DFT results

With MACE-MPA-0+D3(BJ) (machine-learned potential), we obtain for HfO$_{4}$Sn [I4$_{1}$/a, #88] (remark: doubtful: the cell and its end members may not have kept one structure) an energy of mixing from HfO2 and SnO2 in the P42/nmc structure of -0.900 meV/atom.
Calculations on HfSn3O8 [I-42m] with DFT (PBEsol) (remark: doubtful: it includes the strain energy of another functional's geometry) yield an energy of mixing from HfO2 and SnO2 in the P42/nmc structure of -8.207 meV/atom.